First-principles data

According to r2SCAN+rVV10, the band of the bend of OH bonded to Si (mixed with the Si-O stretch of OH bonded to Si; motion of the slab's own bonds; one mode per cell) at the reacting site after the step O-MoOCl3* + H2S → O-MoOCl2(SH)* + HCl (earlier: MoOCl4 binds at O-H and loses Cl as HCl) on α-cristobalite SiO2(101) with a single-silanol density of 4.9 nm⁻² (1.6 nm² cell) (remark: the product may have lower forms; less sure, as it couples to atoms that were held) has a share of the assigned vibration in the band of 41 %.